Computed values

We ran r2SCAN+rVV10 on a neutral V<sub>Al</sub> center (site 3 of 3) in tetragonal NbRu<sub>5</sub>NiAl<sub>5</sub> (I-4m2, tetragonal) (24-atom cell) and found that its density of states within about 0.4 eV of the Fermi level is 0.581 states/eV per atom.
We ran LDA on Hf substituting for Ti in D019 Ti3In (P63/mmc) (1 in 18) and found that its density of states within about 0.4 eV of the Fermi level is 1.306 states/eV per atom.
When hexagonal Sr<sub>5</sub>Al<sub>5</sub>Sn (P-6m2, hexagonal) is calculated with LDA (remark: doubtful), the density of states within about 0.4 eV of the Fermi level is 0.430 states/eV per atom.
When Ta2W2MoSi10 (Fmm2) is calculated with HSE06, the density of states within about 0.4 eV of the Fermi level is 0.174 states/eV per atom.
We ran r2SCAN on a neutral V<sub>Sn</sub> center (site 2 of 8) in triclinic Sn<sub>8</sub>Si<sub>7</sub>C (P1, triclinic) (32-atom cell) and found that its density of states within about 0.4 eV of the Fermi level is 0.230 states/eV per atom.
When a neutral Mg<sub>Pt</sub> center in tetragonal SrMg<sub>2</sub>PtIn (I4mm, tetragonal) (25-atom cell) is calculated with HSE03, the density of states within about 0.4 eV of the Fermi level is 0.491 states/eV per atom.
We ran r2SCAN+SOC on a neutral Mg<sub>i</sub> center in tetragonal Sr<sub>2</sub>MgIr<sub>4</sub>Sb<sub>3</sub> (P-4m2, tetragonal) (30-atom cell) and found that its density of states within about 0.4 eV of the Fermi level is 0.435 states/eV per atom.
We ran r2SCAN+SOC on Cd substituting for Ta in TaMoN (P4/nmm) (1 in 8) and found that its density of states within about 0.4 eV of the Fermi level is 0.260 states/eV per atom.
When tetragonal FeCo<sub>2</sub>PtNi<sub>4</sub> (P4mm, tetragonal) is calculated with r2SCAN, the density of states within about 0.4 eV of the Fermi level is 0.824 states/eV per atom, the spin polarisation near the Fermi level is -63.71 % and the largest spin moment on one atom is 3.086 μB.
When a Sn<sub>Ta</sub> center in trigonal TaSi<sub>2</sub> (tantalum disilicide) (P3<sub>2</sub>12, trigonal) (1 in 9) is calculated with r2SCAN, the density of states within about 0.4 eV of the Fermi level is 0.298 states/eV per atom.
When a neutral Xe interstitial in YPd6Sb4 (P-6m2) (33-atom cell) is calculated with r2SCAN+D3(BJ), the density of states within about 0.4 eV of the Fermi level is 0.382 states/eV per atom.
We ran PBEsol on W substituting for Cr in CrPd3Au2 (C2/m) (1 in 6) (remark: not the ground state) and found that its density of states within about 0.4 eV of the Fermi level is 0.747 states/eV per atom, its spin polarisation near the Fermi level is 36.35 %, its net spin moment of the cell is 16.65 μB and its largest spin moment on one atom is 2.965 μB.
We ran r2SCAN on cubic Ti<sub>3</sub>Ga (Pm-3n, cubic) and found that its density of states within about 0.4 eV of the Fermi level is 1.252 states/eV per atom.
When a Ge<sub>Si</sub> center in hexagonal YSi<sub>2</sub> (yttrium disilicide) (P6/mmm, hexagonal) (1 in 16) is calculated with N12, the density of states within about 0.4 eV of the Fermi level is 0.519 states/eV per atom.
We ran r2SCAN on a neutral Sr<sub>i</sub> center in hexagonal SrRh<sub>6</sub>Sn<sub>3</sub>As (P-6m2, hexagonal) (33-atom cell) and found that its density of states within about 0.4 eV of the Fermi level is 0.375 states/eV per atom.
When Ta substituting for Zr (8-fold site) in Zr4MnRh3 (P4/mmm) (1 in 16) is calculated with HSE06, the density of states within about 0.4 eV of the Fermi level is 0.560 states/eV per atom.